Simulation summary

HSE06 run on Ti₃MoCo₂ [P4/mmm], (101)-oriented surface, film 11.4 angstroms in thickness finished: calculated bandgap energy = 0.00 eV
PBE0@PBE run on Li₂SiO₃ [Cmc2₁], (110)-oriented surface, film 14.0 angstroms in thickness finished: calculated bandgap energy = 6.58 eV
HSE06 run on Sn₂NiF₆ [P3̄] finished: calculated bandgap energy = 4.60 eV
HSEsol run on NiCu₃Al₃ [R3m], (112̄0)-oriented surface, film 4.0 angstroms in thickness finished: calculated bandgap energy = 0.00 eV
HSE06 run on SrIn₅ [P6/mmm], (101̄0)-oriented surface, film 13.4 angstroms in thickness finished: calculated bandgap energy = 0.00 eV
HSE06+D3 run on NiO₂ [P6₃mc], freestanding sheet, N = 2 layers finished: calculated bandgap energy = 2.91 eV
HSE06 run on WIr₃Co₂ [C2/m], (110)-oriented surface, film 5.1 angstroms in thickness finished: calculated bandgap energy = 0.00 eV
DD-r²SCANH run on SrHfO₃ [P4/mbm] finished: calculated bandgap energy = 6.21 eV [expt.: SrHfO3 (cubic perovskite, Pm-3m): band gap 6.1 eV]
HSE06 run on Co₂Cu₅ [C2/m], (100)-oriented surface, film 12.3 angstroms in thickness finished: calculated bandgap energy = 0.00 eV
PBEsol+DMFT run on CoSnPb [P4/mbm] finished: calculated bandgap energy = 0.00 eV
GGA-PBEsol run on TaNb₅Te₈ [Pm] finished: calculated bandgap energy = 0.00 eV
HSE06 run on V₂Al₃ [P4/m], (100)-oriented surface, film 9.0 angstroms in thickness finished: calculated bandgap energy = 0.00 eV
N12-SX run on Ba2OsH6 [Fm-3m], (111) surface, 18.4 Å film finished: calculated bandgap energy = 1.93 eV
MS0 run on Zr₃Pd₂NiAl₃ [P6̄2m] finished: calculated bandgap energy = 0.00 eV
HISS run on Cd₃ZnS₃Te [P3m1], (112̄0)-oriented surface, film 10.3 angstroms in thickness finished: calculated bandgap energy = 2.40 eV
HSE06 run on PbCdZn₂Se₄ [I4̄], (100)-oriented surface, film 15.3 angstroms in thickness finished: calculated bandgap energy = 2.24 eV
HSE06 run on LaHfRh₂ [P4/mmm], (110)-oriented surface, film 4.6 angstroms in thickness finished: calculated bandgap energy = 0.00 eV
HSE06 run on HfZr₄Zn [P4/mmm], (110)-oriented surface, film 8.9 angstroms in thickness finished: calculated bandgap energy = 0.00 eV
HSE06 run on TiPd₂ [I4/mmm], (001)-oriented surface, film 17.2 angstroms in thickness finished: calculated bandgap energy = 0.00 eV
HSEsol run on Y2PtTe [R3m] finished: calculated bandgap energy = 0.00 eV
HSE06 run on PdAuIn₄ [P4/mmm], (101)-oriented surface, film 7.4 angstroms in thickness finished: calculated bandgap energy = 0.00 eV
HSE06 run on HgZnTe₂ [I4̄2d], (110)-oriented surface, film 13.4 angstroms in thickness finished: calculated bandgap energy = 1.59 eV
r²SCAN run on CsHgBrI₂ [P2₁/m], (010)-oriented surface, film 10.1 angstroms in thickness finished: calculated bandgap energy = 2.49 eV
HSE12s run on Sr2ZnO3 [C2/c], (001) surface, 5.9 Å film finished: calculated bandgap energy = 3.37 eV
GGA-PBEsol run on Hf₂CuZn₆ [P3̄m1], (101̄0)-oriented surface, film 9.2 angstroms in thickness finished: calculated bandgap energy = 0.00 eV
HSE12s run on Au3Cu [I4/mmm], (100) surface, 9.9 Å film finished: calculated bandgap energy = 0.00 eV [expt.: bulk Au3Cu (ordered L1_2, Pm-3m): band gap 0 eV (metallic, no gap)]
HSE06 run on TeSeO₄ [Ima2] finished: calculated bandgap energy = 4.13 eV
HSE06 run on La2PdAgGe2 [P-6m2], (11-20) surface, 11.0 Å film finished: calculated bandgap energy = 0.00 eV
HSE12 run on Ta₁₂Cr [R3̄m], (101̄1)-oriented surface, film 4.6 angstroms in thickness finished: calculated bandgap energy = 0.00 eV
PBEsol+DMFT run on Co2Ni2Cu3 [C2/m] finished: calculated bandgap energy = 0.00 eV
r²SCAN run on Sr₂CaAsPO₈ [R3m] finished: calculated bandgap energy = 5.29 eV
HSEsol run on MgHf₂Ir₃ [P4/mmm], (101)-oriented surface, film 6.0 angstroms in thickness finished: calculated bandgap energy = 0.00 eV